First-principles data

BiSbSe2Te (space group R3m) (ε_biax = -1.2% in the (0001) plane) was studied in PBE+D3(BJ), where its lowest optical phonon at the zone centre (negative if imaginary) equals 51.00 cm⁻¹.
In experiments on Ga2O3 (β, C2/m), the highest zone-centre phonon is 766.7 cm⁻¹ (298 K, Ag(10), highest Raman-active mode). Within PBEsol, Ga2O3 (space group R-3) (remark: without LO-TO splitting) is found to have a top optical phonon of 662 cm⁻¹.
Within PET-OMat-S (machine-learned potential), RuNiAl2 (space group P4/mmm) is found to have a shear modulus (Hill average) of 97.16 GPa, a Young's modulus (Hill average) of 244.9 GPa, an elastic constant C11 of 267.0 GPa, an elastic constant C12 of 124.2 GPa, an elastic constant C13 of 113.9 GPa and an elastic constant C33 of 297.0 GPa.
MgPb (space group P-6m2) was studied in PBEsol, where its lowest optical phonon at the zone centre (negative if imaginary) equals 79.92 cm⁻¹.
Ca2YInTe5 (space group P2_1) was studied in PET-OMAD-S (machine-learned potential), where its energy of formation equals -1.16 eV per atom.
Within PET-OMat-S (machine-learned potential), SiO2 (silicon(IV) oxide) (space group Cc) (uniaxial strain ε = -2.4% along [010]) is found to have an energy relative to the unstrained cell of 1.579 meV/atom and a uniaxial stress, positive in tension of -1.306 GPa.
Pb5STe4 (space group I4/mmm) (at 1.5 gigapascals) was studied in GFN1-xTB (tight binding), where its volume equals 28.3 Å³ per atom.
Within PET-MAD-S 1.6 (machine-learned potential), Hf2Nb3N5 (space group R-3m) is found to have a bulk modulus of 231 GPa.
Within PBE, Mg2GeO4 (magnesium orthogermanate) (space group P-3m1) (ε_biax = -0.5% in the (0001) plane) is found to have a static permittivity of 8.8.
inverse trirutile Cr2WO6 (space group P42/mnm) (no spin) was studied in PBEsol, where its theoretical band gap equals 0.00 eV.
Sr2HfTiO6 (space group Fm-3m) was studied in PET-OMAD-S (machine-learned potential) (remark: doubtful: the cells may differ in a second way, such as a distortion that only some of them made, so their differences needn't come from the stated change), where its volume equals 12.7 Å³ per atom.
GaAlO3 (space group R-3c) was studied in PBEsol (remark: without LO-TO splitting), where its top optical phonon equals 711 cm⁻¹.
Ba2LaFe3O9 (space group P-3m1) was studied in SCAN, where its net moment equals 0.79 μB per atom.
Within PBEsol, Sc3In2N5 (space group R-3m) (at 8 GPa) is found to have a change in volume of -3.629 %.
Within r2SCAN, ZrNbO4 (space group P-4m2) is found to have a lattice constant a of 3.575 Å, a lattice constant c of 5.129 Å, a density of 6.285 g/cm³, a mean distance to the nearest neighbour of 2.053 Å, a shortest distance from Zr to its first shell of neighbours of 2.068 Å and a longest distance from Zr to its first shell of neighbours of 2.068 Å.
Within SevenNet-l3i5+D3(BJ) (machine-learned potential), SrCa3O4 (space group R-3m) is found to have a volume of 14.6 Å³ per atom.
TiTaGe2 (space group Pmm2) (-1% biaxial strain in the (100) plane) was studied in PBEsol, where its longest distance from Ge to its first shell of neighbours equals 3.028 Å and its strain normal to the (100) plane equals 1.392 %.
Ni3Au3InSn (space group Pmm2) was studied in r2SCAN, where its density of states within about 0.2 eV of the Fermi level equals 0.735 states/eV per atom, its spin polarisation near the Fermi level equals -39.95 % and its largest spin moment on one atom equals 0.610 μB.
MgZn2O3 (space group Cc) (uniaxial strain ∥ [001]: -4.5%, transverse dimensions constant) was studied in rigid-ion Morse (force field), where its energy relative to the unstrained cell equals 13.55 meV/atom and its uniaxial stress, positive in tension equals -8.318 GPa.
In2Al2P3Sb (space group Cmm2) (Cmm2 ordering) was studied in PBEsol, where its lattice constant a equals 8.205 Å, its lattice constant b equals 8.292 Å, its lattice constant c equals 5.833 Å, its density equals 4.170 g/cm³ and its mean distance to the nearest neighbour equals 2.470 Å.
Mg2SnGeO6 (space group R3) was studied in MACE-MPA-0 (machine-learned potential), where its bulk modulus equals 174 GPa.
Li7HfO6 (space group R3) was studied in r2SCAN, where its density of states within about 0.4 eV of the Fermi level equals 0.393 states/eV per atom.
GeSi5N8 (space group I-4) (+3% biaxial strain in the (100) plane) was studied in r2SCAN, where its energy relative to the unstrained cell equals 21.19 meV/atom and its mean in-plane stress, positive in tension equals 11.54 GPa.
TiSSe (space group P6_3mc) (fixed MoSSe cell) was studied in PBE+D3(BJ), where its density of states within about 0.2 eV of the Fermi level equals 0.397 states/eV per atom.
Within r2SCAN, L12 Ni3Ge (space group Pm-3m) is found to have a theoretical band gap of 0.00 eV.
ScTaC2 (space group R-3m) was studied in PBEsol, where its density of states within about 0.2 eV of the Fermi level equals 0.148 states/eV per atom.
Sn4ZrS2Se8 (space group P-3m1) (at 6 GPa) was studied in PBE+D3(BJ), where its volume equals 21.9 Å³ per atom.
SnReS4 (space group P3m1) was studied in PBEsol, where its density of states within about 0.2 eV of the Fermi level equals 0.424 states/eV per atom, its spin polarisation near the Fermi level equals 73.11 % and its largest spin moment on one atom equals 0.638 μB.
Within MACE-MPA-0 (machine-learned potential), TaVN2 (space group Pmm2) is found to have a shear modulus (Hill average) of 128.9 GPa, a Young's modulus (Hill average) of 340.3 GPa, a Poisson's ratio (Hill average) of 0.320, a longitudinal speed of sound in a polycrystal of 6.682 km/s, a transverse speed of sound in a polycrystal of 3.441 km/s and an elastic Debye temperature of 534.1 K.
Within TPSS, Ta2W3N5 (space group P-6m2) (ε_biax = +2.4% in the (0001) plane) is found to have a density of states within about 0.2 eV of the Fermi level of 0.400 states/eV per atom.
GaAlInN3 (space group P3m1) was studied in GW (G0W0 from PBE), where its theoretical band gap equals 2.31 eV.
Within MACE-MPA-0 (machine-learned potential), Sr2SbNbO6 (space group Pmm2) (remark: doubtful: it relaxed to a cell whose proportions differ from the given one's by over 8%) is found to have a volume of 16.6 Å³ per atom.